First-principles data

H-capped Si(110) with H bonded 1:1 to the top-layer Si atoms, surface Si atom (bonded to H and 2 Si, and to O of the adsorbate; 0.2 Å above the adsorbate-free surface's top heavy atom; one of 2 alike) beside reacted N2O (split into N2 (with no bond to the surface) and O (on Si)), adsorbate coverage of 0.80 per nm² by r2SCAN+rVV10 (remark: other products may be lower) → d(Si–H) 1.49 Å, minimum bond distance r<sub>min</sub>(Si–Si) 2.31 Å, longest Si-Si bond distance 2.37 Å, Si–O bond length to the adsorbate 1.64 Å